Computed values

Within HSE06+D3(BJ), C16F8I2 [P21/c, #14] is found to have a mean electron mass of 2.42 m_e.